Crystal, Space group, Case, Method, Remark, Largest spin moment on one atom [μB], Energy relative to the unstrained cell [meV/atom]
TiV2MoO6, R3, -1.2% biaxial strain in the (11-20) plane, r2SCAN meta-GGA, "doubtful: the cells may be in different spin or electronic states, so their differences needn't come from the stated change", 1.850, 3.170